VNbS6 in P-1, No. 2 was studied in vdW-DF2 (remark: doubtful: it includes the strain energy of another functional's geometry), where its E_mix (ref. NbS3 and VS3, both P-1) equals -6.055 meV/atom.